Formula & Symmetry & Case & Functional & Remark & Result \\
\hline
Ta3W5 & Im-3m & - & RPA@r²SCAN & - & alloy formation energy referenced to the Im-3m phases of tungsten and tantalum -93.72 meV atom⁻¹ \\
Zr3As2 (100) surface & Pnma & 10.5 Å film & HSE & doubtful: it includes the strain energy of another functional's geometry & specific surface energy 1.62 J/m^2 \\